DFT results

* HgSO4 in F-43m: MACE-MPA-0 (machine-learned potential) lowest q = 0 optical phonon frequency ν_opt (minus sign if imaginary) -118.6 cm^-1
* ordered Sc0.5Ga0.5N in R-3m, in the ScAlN2 lattice: PBEsol lowest q = 0 optical phonon frequency ν_opt (minus sign if imaginary) 157.4 cm^-1, mean high-frequency relative permittivity 8.753
* Sr2HfPbO6 in P4/mmm: PBEsol lowest q = 0 optical phonon frequency ν_opt (minus sign if imaginary) -91.88 cm^-1
* BaC2 in I4/mmm, in the SrC2 lattice: PBE lowest q = 0 optical phonon frequency ν_opt (minus sign if imaginary) 118.7 cm^-1, mean high-frequency relative permittivity 3.939
* SrZrO3 in Pm-3m, pressurized to 5 GPa: PBE lowest q = 0 optical phonon frequency ν_opt (minus sign if imaginary) -74.38 cm^-1
* TiSiO4 in Cmmm, (010) biaxial strain, ε = -1.6%: PET-OMat-S (machine-learned potential) lowest q = 0 optical phonon frequency ν_opt (minus sign if imaginary) 149.0 cm^-1
* wurtzite InN in P63mc, +3% uniaxial strain along [0001]: GFN1-xTB (tight binding) lowest q = 0 optical phonon frequency ν_opt (minus sign if imaginary) 69.43 cm^-1
* SnGe2S3 in Immm: PET-OMat-S (machine-learned potential) lowest q = 0 optical phonon frequency ν_opt (minus sign if imaginary) -127.3 cm^-1
* ordered ZnTe0.25Se0.75 in P-43m: r²SCAN lowest q = 0 optical phonon frequency ν_opt (minus sign if imaginary) 67.89 cm^-1
* Ba3SiSe in P3m1, in the Sr3SiSe lattice: PET-OMat-S (machine-learned potential) lowest q = 0 optical phonon frequency ν_opt (minus sign if imaginary) 47.52 cm^-1
* Sc5AlN6 in C2/m: PBEsol lowest q = 0 optical phonon frequency ν_opt (minus sign if imaginary) 178.7 cm^-1
* HgCdSeTe in P3m1: PBEsol lowest q = 0 optical phonon frequency ν_opt (minus sign if imaginary) 23.96 cm^-1